Calculated properties

r2SCAN predicts that AlNbO₃ [P6̄m2] has a formation energy from the elements of -2.93 eV per atom.
HSE06 gives Ba2SrWO6 [P21/c] a formation energy from the elements of -2.78 eV per atom.
r2SCAN predicts that IrGaSi [Cmce] has a formation energy from the elements of -0.58 eV per atom.
r2SCAN predicts that TcSi [P6̄m2] has a formation energy from the elements of -0.50 eV per atom.
r2SCAN predicts that NiAs-type BaO [P6₃/mmc] has a formation energy from the elements of -2.74 eV per atom. In experiments on BaO (NaCl type, Fm-3m), the formation enthalpy is -553.5 kJ/mol, or -2.868 eV/atom (298 K).
r2SCAN+rVV10 predicts that Ba3ZrS5 [P4/mmm] has a formation energy from the elements of -2.25 eV per atom.
r2SCAN+rVV10 predicts that Bi3InTe4 [Pm] has a formation energy from the elements of -0.25 eV per atom.
HSE06 predicts that GdAu3O6 [P-3m1] has a formation energy from the elements of -0.93 eV per atom.
r2SCAN predicts that KAu₄Ga₆ [I4/mmm] has a formation energy from the elements of -0.26 eV per atom.
optB86b-vdW gives RhPt₂ [P3̄m1] a formation energy from the elements of 0.00 eV per atom.
r2SCAN+U predicts that Ca₃VO₄ [I4/mmm] has a formation energy from the elements of -2.96 eV per atom.
r2SCAN gives Ba₂PbGe₂ [P4/mbm] a formation energy from the elements of -0.61 eV per atom.
r2SCAN gives Li₅Ti₄Nb₅SiO₂₅ [P1] a formation energy from the elements of -2.90 eV per atom.
r2SCANh predicts that ScSbS3 [Pna21] has a formation energy from the elements of -1.23 eV per atom.
r2SCAN gives LiNbCoIn [F4̄3m] a formation energy from the elements of -0.12 eV per atom.
r2SCAN gives Hf₃ZrO₈ [Pnnn] a formation energy from the elements of -3.74 eV per atom.
rev-vdW-DF2 gives SiHBr [P2₁/m] a formation energy from the elements of -0.27 eV per atom.
HSE06 gives BiBO3 [R-3c] a formation energy from the elements of -1.84 eV per atom.
r2SCANh predicts that antifluorite Mg₂Sn [Fm3̄m] has a formation energy from the elements of -0.28 eV per atom. In the lab, it shows a formation enthalpy of -80.6 kJ/mol.
rev-vdW-DF2 gives Li₂MgPd₂ [R3̄m] a formation energy from the elements of -0.47 eV per atom.
r2SCAN gives GeSi₈As₇ [P2/m] a formation energy from the elements of -0.09 eV per atom.
r2SCAN predicts that CsAg [Pm3̄m] has a formation energy from the elements of 0.11 eV per atom.
HSE06 predicts that Ba5SrO6 [Cmmm] has a formation energy from the elements of -2.57 eV per atom.
r2SCAN+rVV10 gives Hf₅AuBi₂ [Cmcm] a formation energy from the elements of -0.24 eV per atom.